DFT results

Cd3Pb (space group Pm-3m, #221) was studied in PBEsol (remark: doubtful: the cell and its end members may not have kept one structure), where its alloy formation energy referenced to the Fm-3m phases of lead and cadmium equals 49.33 meV atom⁻¹.